Computed values

Q: What does DFT-HSE06 give for the (1 0 0) face of monoclinic Fe<sub>2</sub>Pt<sub>4</sub>Ni<sub>3</sub> intermetallic (C2/m) (7.8 Å slab) (remark: doubtful: it includes the strain energy of another functional's geometry)?
A: The surface formation energy is 1.8 J m⁻².

Task: estimate the DFT-r2SCAN result for the (1 0 0) face of orthorhombic TiAl<sub>2</sub> intermetallic (Pmmn) (7.7 Å slab).
Answer: surface formation energy 1.5 J m⁻²

Task: estimate the DFT-PBEsol result for the (11-20) face of trigonal BaCaAu<sub>2</sub>As<sub>2</sub> (barium calcium gold arsenide) (P-3m1) (6.7 Å slab).
Answer: surface formation energy 0.9 J m⁻²

Task: estimate the MACE-MPA-0 (machine-learned potential) result for the (1 1 0) tetragonal ordered Sr<sub>0.8</sub>Ca<sub>0.2</sub>Te surface (I4/mmm) (13.1 Å slab).
Answer: surface formation energy 0.3 J m⁻²

Task: estimate the DFT-HSE06 result for the (001) surface of TlCO2H (Pnna) (8.7 Å film).
Answer: surface formation energy 0.2 J m⁻²

Q: What does SCAN+rVV10 give for the (1 1 0) face of monoclinic Ti<sub>2</sub>W<sub>2</sub>C<sub>3</sub> (titanium tungsten carbide) (C2/m) (8.7 Å slab) (remark: doubtful: it includes the strain energy of another functional's geometry)?
A: The surface formation energy is 3.4 J m⁻².

Q: What does DFT-PBEsol give for the (010) surface of Hf3BSe3 (P21/m) (8.9 Å film)?
A: The surface formation energy is 1.5 J m⁻².

Task: estimate the r2SCAN+rVV10 result for the (1 0 0) face of monoclinic CrPtNi<sub>3</sub> intermetallic (C2/m) (6.3 Å slab).
Answer: surface formation energy 2.6 J m⁻²

Q: What does HSEsol give for the (100) surface of PbBrI (Pnma) (8.7 Å film) (remark: doubtful: it includes the strain energy of another functional's geometry)?
A: The surface formation energy is 0.1 J m⁻².

Task: estimate the DFT-PBEsol result for the (1 0 0) face of tetragonal Ga<sub>2</sub>Sn<sub>2</sub>Bi intermetallic (P4/mbm) (8.6 Å slab).
Answer: surface formation energy 0.5 J m⁻²

Task: estimate the PET-OMat-S (machine-learned potential) result for the (1 1 0) face of orthorhombic Rb<sub>2</sub>RhCo<sub>2</sub>S<sub>4</sub> (rubidium rhodium cobalt sulfide) (Fmmm) (7.4 Å slab).
Answer: surface formation energy 0.7 J m⁻²

Q: What does AM05 give for the (0 1 0) monoclinic Cd<sub>3</sub>O<sub>2</sub>S surface (Cc) (17.0 Å slab) (remark: doubtful: it includes the strain energy of another functional's geometry)?
A: The surface formation energy is 0.6 J m⁻².

Task: estimate the DFT-PBEsol result for the (10-10) AlTi<sub>2</sub>N MAX phase surface (10.3 Å slab).
Answer: surface formation energy 2.8 J m⁻²

Task: estimate the DFT-PBEsol result for the (11-20) rhombohedral Au<sub>2</sub>GeSb surface (R-3m) (5.9 Å slab).
Answer: surface formation energy 0.7 J m⁻²

Q: What does PET-OMat-S (machine-learned potential) give for the (10-10) face of hexagonal TiIrP (titanium iridium phosphide) (P-62m) (5.4 Å slab)?
A: The surface formation energy is 2.1 J m⁻².

Q: What does DFT-r2SCAN give for the (10-10) hexagonal Nb<sub>3</sub>CN<sub>2</sub> surface (P-62m) (8.9 Å slab)?
A: The surface formation energy is 2.8 J m⁻².